First-principles data

gaseous IrBr⁻, quartet, anion of: iridium monobromide; ωB97X-D3(BJ) (remark: a ground state's spin is unsure); Ir-Br distance: 2.498 Å
gaseous IrBr4⁺, singlet, cation of: iridium tetrabromide; ωB97X-D3(BJ); Ir-Br distance (center to ligand): 2.279 Å; smallest Br-Ir-Br angle: 109 degrees; largest Br-Ir-Br angle: 110 degrees